* tetragonal K₂LiCuTe₂ (potassium lithium copper telluride) in P4̄m2, element: Cu: r2SCAN+rVV10, harmonic root-mean-square displacement of Cu along one axis at 298 K by r2SCAN 0.164 Å
* tetragonal Cu₂HgSnS₄ (copper mercury tin sulfide) in I4̄2m, element: Cu: r2SCAN, harmonic root-mean-square displacement of Cu along one axis at 298 K by r2SCAN 0.135 Å
* tetragonal LiCuSe (lithium copper selenide) in P4/nmm, element: Cu: r2SCAN, harmonic root-mean-square displacement of Cu along one axis at 298 K by r2SCAN 0.142 Å